Ag6SeF12 (R-3) / HSE / calculated energy gap for one spin direction: 4.08 eV
RbSb2Cl7 (P-1) / r2SCAN+rVV10 / formation energy per atom: -1.37 eV/atom